Calculated properties

Formula & Space group & Case & Method & Remark & Substitution energy [eV] \\
\hline
SrCu$_3$O$_4$ (strontium copper oxide) & Pm$\bar{3}$n, #223 & Ga incorporated on the Cu sublattice, substituted fraction x = 1/12 & vdW-DF-cx & doubtful: it includes the strain energy of another functional's geometry & -1.9 \\
Au$_3$Cu$_2$Zn$_3$ intermetallic & P$\bar{6}$2m, #189 & Pd incorporated on the Au sublattice, substituted fraction x = 1/9 & r²SCAN+SOC & - & -0.6 \\
Ba$_3$GeO$_5$ & P$\bar{4}$3m, #215 & Cs incorporated on the Ba sublattice, substituted fraction x = 1/12 & r²SCAN+D3(BJ) & - & 3.7 \\
LaAgCu2F8 & C2 & Au substituting for Cu (site 2 of 2), 1 in 4 & PBEsol & - & 2.2 \\
CaRh$_3$Sn$_2$ intermetallic & P6mm, #183 & Ta incorporated on the Ca sublattice, substituted fraction x = 1/6 & PBEsol & - & 1.8 \\
TaTi3C4 & Pm-3m & B substituting for C (next to 2 Ta and 4 Ti), 1 in 16 & r2SCAN & doubtful & 0.8 \\
MgZr2In & P4/mmm & Zn substituting for Mg, 1 in 8 & SOGGA & doubtful: it includes the strain energy of another functional's geometry & -0.3 \\
In3Ga5As8 & Fmm2 & Sb substituting for As (next to 4 Ga), 1 in 16 & PBEsol & - & 0.4 \\
Ti4AuC2As & P-6m2 & Cu substituting for Au, 1 in 4 & vdW-DF-cx & doubtful: it includes the strain energy of another functional's geometry & 1.1 \\
CoNi intermetallic & I4$_1$/amd, #141 & Ir incorporated on the Co sublattice, substituted fraction x = 1/16 & r²SCAN+rVV10 & - & 0.1 \\
FeCo$_3$Si$_4$ (iron cobalt silicide) & R3, #146 & Ge incorporated on the Si sublattice (next to 6 Co, 1 Fe and 6 Si), substituted fraction x = 1/16 & PBEsol & - & 1.0 \\
hexagonal GaTe & P63/mmc & Na substituting for Te, 1 in 16 & rVV10 & - & 1.2 \\
Ag2CdSiS4 & Pmn21 & Hg substituting for Cd, 1 in 4 & r2SCAN & - & 1.2 \\
AlB2-type scandium diboride & - & Lu incorporated on the Sc sublattice, substituted fraction x = 1/18 & PET-MAD-S 1.6 (machine-learned potential) & - & 0.5 \\
Al$_3$Ga$_2$N$_3$P$_2$ & R3m, #160 & Si incorporated on the P sublattice (next to 1 Al and 3 Ga), substituted fraction x = 1/8 & r2SCAN & doubtful & 1.8 \\
Pt$_2$Ge (platinum germanide) & P31m, #157 & Ga incorporated on the Pt sublattice (11-fold site), substituted fraction x = 1/18 & r2SCAN & - & 0.3 \\
ZrHfSbAs & P6$_3$mc, #186 & Ta incorporated on the Zr sublattice, substituted fraction x = 1/8 & LDA & doubtful: it includes the strain energy of another functional's geometry & 2.0 \\
La$_2$PtNi$_3$As$_4$ (lanthanum platinum nickel arsenide) & C222, #21 & Co incorporated on the Ni sublattice (5-fold site), substituted fraction x = 1/9 & HSE06 & - & 0.6 \\
Ga$_5$AlSb$_6$ (gallium aluminum antimonide) & Pmm2, #25 & In incorporated on the Ga sublattice (site 2 of 3), substituted fraction x = 1/10 & PET-OMat-S (machine-learned potential) & - & 0.2 \\
Sr$_2$Bi$_2$O$_7$ (strontium bismuth oxide) & Imma, #74 & Ba incorporated on the Sr sublattice (site 1 of 2), substituted fraction x = 1/8 & HSE06 & - & 0.5 \\
A15 Mo3Al & Pm-3n & Sc substituting for Al, 1 in 8 & r2SCAN & - & 1.9 \\
TiAl7 & C2/m & Ta substituting for Ti, 1 in 9 & HSE06 & doubtful: it includes the strain energy of another functional's geometry & 0.1 \\
L12 FeNi$_3$ & - & Mn incorporated on the Ni sublattice, substituted fraction x = 1/24 & r²SCAN+rVV10 & - & 0.2 \\
La2Ni3Ga2 & P21/m & Sn substituting for Ga, 1 in 8 & r2SCAN & - & 0.2 \\
cubic titanium trialuminide & - & Ag incorporated on the Ti sublattice, substituted fraction x = 1/8 & r2SCAN & - & 2.2 \\
RaSrBr$_4$ (radium strontium bromide) & R$\bar{3}$m, #166 & Na incorporated on the Sr sublattice, substituted fraction x = 1/4 & PBEsol & - & 4.3 \\
YAgTe2O8 & I-4 & Se substituting for Te (site 1 of 2), 1 in 8 & r²SCAN+D3(BJ)-ATM & - & 0.9 \\
In5AlAs4Sb2 & P1 & Sn substituting for Sb (next to 1 Al and 3 In), 1 in 4 & optPBE-vdW & doubtful: it includes the strain energy of another functional's geometry & 0.7 \\
face-centered cubic iridium & - & substitutional Co, substituted fraction x = 1/27 & PET-OMat-S (machine-learned potential) & - & 0.1 \\
Ca$_2$Pd$_3$AuGa$_4$ intermetallic & C222, #21 & Al incorporated on the Ga sublattice (site 2 of 3), substituted fraction x = 1/12 & PET-MAD-S 1.6 (machine-learned potential) & - & -0.2 \\
zinc-blende magnesium selenide & - & Mo incorporated on the Mg sublattice, substituted fraction x = 1/27 & AM05 & doubtful: it includes the strain energy of another functional's geometry & 5.2 \\
Ga4SeS3 & C2/m & Pb substituting for Ga (site 4 of 4), 1 in 24 & LDA & doubtful: it includes the strain energy of another functional's geometry & 2.0 \\